First-principles data

- SiBCP (R3m): HISS calculated bandgap energy Eg from HISS 1.91 eV, calculated smallest vertical gap relative to the band gap Eg, both from HISS 2.01 eV